Computed values

When the reaction Ti(N(CH3)2)3Cp(g) + 2 SiH4(g) → TiSi2(s) + CpH(g) + 3 CH3NCH2(g) + 5 H2(g) is calculated with ωB97M(2) with measured sublimation enthalpies and rev-vdW-DF2's formation energy of the solid (remark: the same calculation in ωB97M-V missed its lab check), the reaction enthalpy at 298 K is 3.36 eV.

When the reaction Co(tmeda)Cl2(g) + 2 Zn(C2H5)2(g) → Co(s) + 2 Zn(C2H5)Cl(g) + CH3N(CH3)CHCHN(CH3)CH3(g) + C2H4(g) + C2H6(g) + H2(g) (tmeda: tetramethylethylenediamine) is calculated with ωB97M-V with measured sublimation enthalpies (remark: this method missed its lab check), the reaction enthalpy at 298 K is 0.35 eV.

When the reaction Rh(MeCp)(chd)(g) + 33/4 O2(g) → Rh(s) + C6H6(g) + 6 CO2(g) + 9/2 H2O(g) (chd: 1,3-cyclohexadiene) is calculated with CCSD(T) with measured sublimation enthalpies, the reaction enthalpy at 298 K is -36.78 eV.

We ran CCSD(T) with measured sublimation enthalpies on the reaction 2 WOCl4(g) + B2H6(g) → W(s) + WO2Cl2(g) + 2 BCl3(g) + 3 H2(g) and found that its reaction enthalpy at 298 K is -2.13 eV.

We ran ωB97M(2) with measured sublimation enthalpies and rev-vdW-DF2's formation energy of the solid on the reaction Ti(N(CH3)2)4(g) + SiH3N(CH3)2(g) → TiSi(s) + HN(CH3)2(g) + 4 CH3NCH2(g) + 3 H2(g) (remark: the same calculation in ωB97M-V missed its lab check) and found that its reaction enthalpy at 298 K is 4.38 eV.

We ran CCSD(T) with measured sublimation enthalpies on the reaction NiCp2(g) → Ni(s) + 5/3 C6H6(g) and found that its reaction enthalpy at 298 K is -1.44 eV.

We ran ωB97M-V with measured sublimation enthalpies and rev-vdW-DF2's formation energy of the solid on the growth of solid Mo₅Si₃ from vapor-phase reactants (5 Mo(C₆H₆)₂ + 3 SiH₃N(CH₃)₂ → Mo₅Si₃ + 10 C₆H₆↑ + 3 CH₃NCH₂↑ + 6 H₂↑) (remark: this method missed its lab check) and found that its reaction enthalpy at 298 K is -10.06 eV.

When the reaction Cu(dmap)2(g) + 2 [Al(CH3)2Cl]2(g) → Cu(s) + 2 Al(dmap)(CH3)2(g) + 2 Al(CH3)Cl2(g) + 2 CH3(g) (dmap: 1-dimethylamino-2-propoxide) is calculated with ωB97M(2) with measured sublimation enthalpies (remark: the same calculation in ωB97M-V missed its lab check), the reaction enthalpy at 298 K is 1.69 eV.

When the reaction Ru(Me-amd)2(CO)2(g) + 17/2 O2(g) → Ru(s) + 6 CO2(g) + 4 HCN(g) + 7 H2O(g) (Me-amd: N,N'-dimethylacetamidinate) is calculated with ωB97M-V with measured sublimation enthalpies (remark: this method missed its lab check), the reaction enthalpy at 298 K is -32.99 eV.

When the reaction 2 Ni(PF3)4(g) + 9/4 [AlH(CH3)2]2(g) → Ni2Al3(s) + 3/2 Al(CH3)3(g) + 8 PF3(g) + 9/2 CH4(g) is calculated with ωB97M-V with measured sublimation enthalpies and rev-vdW-DF2's formation energy of the solid (remark: this method missed its lab check), the reaction enthalpy at 298 K is -2.13 eV.

We ran ωB97M(2) with measured sublimation enthalpies on the reaction 2 MoCp2Cl2(g) + 10 N2H4(g) → Mo(s) + MoCl4(g) + 20 HCN(g) + 20 H2(g) (remark: the same calculation in ωB97M-V missed its lab check) and found that its reaction enthalpy at 298 K is 15.32 eV.

When the reaction MoI₄(g) + 2 Si₂H₆(g) → MoSi₂(s) + 2 SiI₂(g) + 6 H₂(g) is calculated with CCSD(T) with measured sublimation enthalpies and rev-vdW-DF2's formation energy of the solid, the reaction enthalpy at 298 K is -1.95 eV.

When the reaction RuCl2(CO)3(g) + 5/3 Al(CH3)3(g) → RuAl(s) + 2/3 AlCl3(g) + 5/2 C2H6(g) + 3 CO(g) is calculated with ωB97M(2) with measured sublimation enthalpies and rev-vdW-DF2's formation energy of the solid (remark: the same calculation in ωB97M-V missed its lab check), the reaction enthalpy at 298 K is -3.20 eV.

When the reaction Cu(hfac)(vtms)(g) + 7/6 [AlH(CH3)2]3(g) → CuAl2(s) + Al(hfac)(CH3)2(g) + 1/2 Al(CH3)3(g) + vtms(g) + 7/2 CH4(g) (hfac: hexafluoroacetylacetonate, vtms: vinyltrimethylsilane, SiC5H12) is calculated with CCSD(T) with measured sublimation enthalpies and rev-vdW-DF2's formation energy of the solid, the reaction enthalpy at 298 K is -2.78 eV.

When the reaction ScCp2Cl(g) + 5/2 Si2Cl6(g) → ScSi(s) + 4 SiCl4(g) + 5 C2H2(g) is calculated with CCSD(T) with measured sublimation enthalpies and rev-vdW-DF2's formation energy of the solid, the reaction enthalpy at 298 K is 10.71 eV.

When the reaction Ni(tmeda)Cl2(g) + 5/3 Al(CH3)3(g) → NiAl(s) + 2/3 AlCl3(g) + tmeda(g) + 5/2 C2H4(g) + 5/2 H2(g) (tmeda: tetramethylethylenediamine) is calculated with ωB97M(2) with measured sublimation enthalpies and rev-vdW-DF2's formation energy of the solid (remark: the same calculation in ωB97M-V missed its lab check), the reaction enthalpy at 298 K is 0.66 eV.

When the reaction 5 Ti(C6H6)2(g) + 3 SiH3N(CH3)2(g) → Ti5Si3(s) + 10 C6H6(g) + 3 CH3NCH2(g) + 6 H2(g) is calculated with ωB97M(2) with measured sublimation enthalpies and rev-vdW-DF2's formation energy of the solid (remark: the same calculation in ωB97M-V missed its lab check), the reaction enthalpy at 298 K is -2.62 eV.

We ran ωB97M(2) with measured sublimation enthalpies and rev-vdW-DF2's formation energy of the solid on the reaction 4 Ru(Me-amd)2(CO)2(g) + 3 SiCl4(g) + 10 H2(g) → Ru4Si3(s) + 8 CH3NCCH2(g) + 4 C2H4(g) + 8 CO(g) + 12 HCl(g) + 8 NH3(g) (Me-amd: N,N'-dimethylacetamidinate) (remark: the same calculation in ωB97M-V missed its lab check) and found that its reaction enthalpy at 298 K is 22.53 eV.

We ran ωB97M(2) with measured sublimation enthalpies and rev-vdW-DF2's formation energy of the solid on the reaction Sc(Me-amd)Cp2(g) + 3 AlH3(N(CH3)3)(g) → Al3Sc(s) + 30/11 CpH(g) + 24/11 N(CH3)3(g) + 31/11 HCN(g) + 89/11 H2(g) (Me-amd: N,N'-dimethylacetamidinate) (remark: the same calculation in ωB97M-V missed its lab check) and found that its reaction enthalpy at 298 K is 8.17 eV.

We ran ωB97M(2) with measured sublimation enthalpies on the reaction Ir(hfac)(CO)2(g) + 8 O3(g) + 5/2 H2(g) → Ir(s) + 5 CO2(g) + 2 CO(g) + 8 O2(g) + 6 HF(g) (hfac: hexafluoroacetylacetonate) (remark: the same calculation in ωB97M-V missed its lab check) and found that its reaction enthalpy at 298 K is -33.97 eV.

When the reaction Pt(acac)2(g) + 23 O3(g) → Pt(s) + 10 CO2(g) + 23 O2(g) + 7 H2O(g) (acac: acetylacetonate) is calculated with ωB97M-V with measured sublimation enthalpies (remark: this method missed its lab check), the reaction enthalpy at 298 K is -94.55 eV.

We ran ωB97M-V with measured sublimation enthalpies and rev-vdW-DF2's formation energy of the solid on the reaction 9 Cu(dmap)2(g) + 18 [Al(CH3)2Cl]2(g) → Cu9Al4(s) + 18 Al(dmap)Cl2(g) + 14 Al(CH3)3(g) + 30 CH3(g) (dmap: 1-dimethylamino-2-propoxide) (remark: this method missed its lab check) and found that its reaction enthalpy at 298 K is 29.98 eV.

When the reaction Cu(dmap)2(g) + 3 AlH(CH3)2(g) → CuAl(s) + 2 Al(CH3)3(g) + 2 Hdmap(g) + 1/2 H2(g) (Hdmap: 1-dimethylamino-2-propanol, dmap: 1-dimethylamino-2-propoxide) is calculated with ωB97M(2) with measured sublimation enthalpies and rev-vdW-DF2's formation energy of the solid (remark: the same calculation in ωB97M-V missed its lab check), the reaction enthalpy at 298 K is -2.85 eV.

We ran ωB97M(2) with measured sublimation enthalpies and rev-vdW-DF2's formation energy of the solid on the reaction Ti(CH3CH(CH3)O)4(g) + 1/2 [AlI3]2(g) + 3/2 H2(g) → TiAl(s) + 2 CH3CH(CH3)OH(g) + 2 CH3C(CH3)O(g) + 3 HI(g) (remark: the same calculation in ωB97M-V missed its lab check) and found that its reaction enthalpy at 298 K is 7.81 eV.

We ran ωB97M(2) with measured sublimation enthalpies and rev-vdW-DF2's formation energy of the solid on the reaction Co(acac)2(g) + 2 SiH3N(CH3)2(g) → CoSi2(s) + 6/5 CH2CCCCH2(g) + 2 CH3NCH2(g) + 4 CO(g) + 43/5 H2(g) (acac: acetylacetonate) (remark: the same calculation in ωB97M-V missed its lab check) and found that its reaction enthalpy at 298 K is 10.30 eV.

We ran ωB97M-V with measured sublimation enthalpies on the reaction Ti(CH3CH(CH3)O)4(g) → Ti(s) + 3 CH3C(CH3)O(g) + CH3CH2CH3(g) + H2O(g) (remark: this method missed its lab check) and found that its reaction enthalpy at 298 K is 4.62 eV.

When the reaction Ti(N(CH3)2)4(g) + 6 Al(CH3)2Cl(g) + 5/2 H2(g) → Al3Ti(s) + 3 Al(CH3)Cl2(g) + 4 CH3NCH2(g) + 9 CH4(g) is calculated with CCSD(T) with measured sublimation enthalpies and rev-vdW-DF2's formation energy of the solid, the reaction enthalpy at 298 K is -0.39 eV.

When the reaction NiCp(NO)(g) + 2 SiH3CH3(g) → NiSi2(s) + 1/3 CpH(g) + 2/3 C2H2(g) + HCN(g) + CO(g) + 10/3 H2(g) + 2 CH3(g) is calculated with CCSD(T) with measured sublimation enthalpies and rev-vdW-DF2's formation energy of the solid, the reaction enthalpy at 298 K is 3.27 eV.